Computed values

Within rSCAN, GaAlNP in Pmm2 (remark: doubtful) is found to have a density of states within about 0.2 eV of the Fermi level of 0.017 states/eV per atom.